α-YC2
functional: r2SCAN
rms displacement along one axis at 298 K (Y): 0.082 Å
rms displacement along one axis at 298 K (C): 0.086 Å

ScInSnF6 (space group P3m1, trigonal), hole-type charge carriers
functional: r²SCAN with spin–orbit coupling
remark: The holes are so heavy that they may hop rather than move in bands, which the calculation assumes
Seebeck coefficient at 300 K (doping 1e+18 per cm³): 742 μV/K
Seebeck coefficient at 300 K (doping 1e+19 per cm³): 543 μV/K
Seebeck coefficient at 300 K (doping 1e+20 per cm³): 346 μV/K
Seebeck coefficient at 300 K (doping 1e+21 per cm³): 154 μV/K

KCrV2O7 (space group P2/c, monoclinic), at a temperature of 300 K
functional: r²SCAN+U
cubic forces at classical thermal displacements percent of harmonic: 15
four phonon percent of heat carrying phonons scattering: 11
tunnelling percent of conductivity: 10

Hf4AlSnC2 (space group P-6m2, hexagonal)
functional: r2SCAN
phonon energy below which half of the resistivity at 77 K lies: 15 meV